## isolated neutral Ar–Pt atom pair, lowest electronic state found
scalar-relativistic r2SCAN results
highest occupied orbital energy (2.2 Å apart): -4.66 eV
highest occupied orbital energy (2.4 Å apart): -5.16 eV
highest occupied orbital energy (2.6 Å apart): -5.13 eV
highest occupied orbital energy (2.8 Å apart): -5.16 eV

## non-crystalline ZrO2, one Ne atom, at one cell's lowest site, centred 2.37 Å from the nearest atom of the undisturbed glass, closest contact Ne to O 2.44 Å
PBE0-D3(BJ) on r2SCAN+rVV10 geometries results
remark: not checked against measurements; a learned potential made the glass
solution energy (from the free gas, negative if bound): 0.40 eV

## Ir(111)-(2×2) with 0.25 ML of O in fcc sites, F atom (in C4F5; bonded to C; F-C 1.37 Å; one of 4 alike) of reacted hexafluorobutadiene (split into F (on Ir) and C4F5 (on Ir and O)), coverage 0.98 per nm²
r2SCAN+rVV10 results
remark: other products may be lower
height above the adsorbate-free surface's top heavy atom: 1.5 Å

## clean InP(110) with adsorbed HBr, coverage 0.68 per nm², intact
rev-vdW-DF2//r2SCAN+rVV10 results
remark: the same calculation in r2SCAN+rVV10 missed its lab check; at best metastable, as a reacted form is lower in r2SCAN+rVV10
adsorption energy (negative if bound): -0.36 eV

## AlEt3 adsorbed on bare Pt(111), coverage 0.94 per nm², reacted: split into AlC2H5 (on Pt) and 2 × C2H5 (on Pt), 2 Al-C bonds opened
r2SCAN+rVV10 results
remark: this method missed its lab check; counts from the monomer, though the vapour can be largely dimers; other products may be lower
reactive adsorption energy from the gas (negative if exothermic): -4.62 eV

## α-cristobalite SiO2(101) with 4.9 single silanols per nm², C atom (in C7H12NZr; bonded to H, 2 C and Zr; one of 5 alike) of the adsorbed product of the step O-Zr(C5H5)(NMe2)2* → O-ZrH(C5H5)(NMe2)* + MeN=CH2 (earlier: ZrCp(NMe2)3 binds at O-H and loses NMe2 as HNMe2), coverage 0.61 per nm²
r2SCAN ΔSCF on r2SCAN+rVV10 geometries results
remark: its lab check passed, but had no case like this; the product may have lower forms
core-level C 1s binding energy (from the vacuum level of the adsorbate-free surface, calibrated to one measured line): 290.38 eV

## surface reaction WOF4* + Si* → WOF3* + SiF* on the Si-terminated (112) surface of tetragonal WSi2
rev-vdW-DF2 results
remark: this method puts whole depositions too far uphill; the surface itself rearranges
reaction energy (each species adsorbed separately): -1.77 eV

## pristine W(110), reaction HfCp(OMe)3 → Hf(C5H5)(OMe)2* + OMe* (HfCp(OMe)3 = (cyclopentadienyl)trimethoxohafnium) at a full inhibitor layer of acetic acid (bound by AcOH → C2H3O2* + ½ H2; 7.4 per nm²), less one molecule per cell,, 1.48 nm² cell, gas at 10 Pa
transition-state theory on optB88-vdW//r2SCAN+rVV10 results
remark: not checked against measurements; from a constrained structure, not a true saddle; the final products' energy is unknown; the inhibitors move aside, over an unknown barrier; with estimated vibrations
log10 of the net rate per site in s⁻¹, ignoring competing reactions (150 °C): -44.7
log10 of the net rate per site in s⁻¹, ignoring competing reactions (250 °C): -37.4
log10 of the net rate per site in s⁻¹, ignoring competing reactions (350 °C): -32.4

## In-Zn-O in the amorphous phase (In:Zn at. ratio 1:1), In atom (bonded to 6 O; 3.80 Å from the defect) at an O vacancy (charge +2; the missing O was bonded to 3 In and 1 Zn; nearest metals Zn at 2.1 Å, In at 2.2 Å, In at 2.5 Å, In at 2.7 Å and Zn at 3.4 Å)
r²SCAN results
remark: such values missed their lab check, which had only other elements; a learned potential made the glass
quadrupole coupling C_Q of ¹¹⁵In: 191 MHz
field-gradient asymmetry η: 0.12

## fluorite calcium difluoride, As incorporated on the Ca sublattice (As_Ca)
r2SCAN with HSE06 band edges results
zero phonon line (hole capture at charge 0): 5.81 eV
relaxation energy (hole capture at charge 0): 2.37 eV
mean phonon energy (hole capture at charge 0): 35 meV
lower bound on the Huang Rhys factor (hole capture at charge 0): 67.3
classical barrier to nonradiative capture (hole capture at charge 0): 1.24 eV
emission width at 300 K (hole capture at charge 0): 0.88 eV

## a-HfO2 with a surface OH coverage of 6.7 per nm², reaction [C4H9S]* + MoO2Cl2 → Cl* + [C4H9S]MoO2Cl at a full inhibitor layer of butanethiol (bound by BuSH + OH* → C4H9S* + H2O; 3.3 per nm²), 1.19 nm² cell, gas at 10 Pa
transition-state theory on HSE06-D3(BJ)//r2SCAN+rVV10 results
remark: not checked against measurements; from a constrained structure, not a true saddle; one patch of a glass that a learned potential made; the constraint may raise the top; the products lie above the transition state; with estimated vibrations
Arrhenius activation energy of the reaction from the adsorbed state (400 °C): 0.68 eV
log10 of the rate constant of the reaction from the adsorbed state in s⁻¹ (400 °C): 8.1
log10 of the reaction probability per collision (400 °C): -0.2

## aqueous conversion of [Mn(C3H2O4)(H2O)4] (octahedral, sextet, ligand bound by 2 carboxyl O) to [Mn(C3H2O4)(H2O)5] (octahedral, sextet, ligand bound by 1 carboxyl O), balanced by liquid water; ligand, in any protonation state: malonate
ωB97M-V/SMD//B3LYP-D4 with 12 explicit outer waters and a learned potential's vibrations results
remark: not checked against measurements; unsure by about 10 kJ/mol
standard Gibbs energy change at 25 °C: 9.0 kJ/mol

## B2H6/C54-TiSi2(001) adsorption system with a bare substrate, coverage 0.64 per nm², intact
r2SCAN+rVV10 results
remark: the thin slab distorts; the surface is metastable, as it has a lower form; at best metastable, as a reacted form is lower in r2SCAN+rVV10
net Bader charge on the adsorbate: -0.19 e
work function change on adsorption: -0.09 eV

## fluorinated rutile SnO2(110), with 9.3 F per nm², reaction SnCl2* + 2 F* → Sn vacancy + SnF2Cl2(g) at a top Sn atom (originally bonded to 5 O and 1 F), 1.29 nm² cell
HSE06-D3(BJ)//r2SCAN+rVV10 results
remark: not checked against measurements; a state may be metastable; sensitive to the slab's thickness
desorption energy of the etch product: 2.81 eV

## the product complex of the gas-phase ligand exchange TiI4 + Al(N(CH3)2)3 → Ti(N(CH3)2)I3 + Al(N(CH3)2)2I, singlet
r2SCAN-D4//ωB97X-D3(BJ) results
remark: not checked against measurements
enthalpy at 298 K relative to the separated reactants: -141.7 kJ/mol

## imidazole adsorbed on β-Si3N4(0001) with 6.0 F and 6.0 NH per nm², coverage 0.67 per nm², intact
rev-vdW-DF2//r2SCAN+rVV10 results
remark: not checked against measurements
adsorption energy (negative if bound): -0.51 eV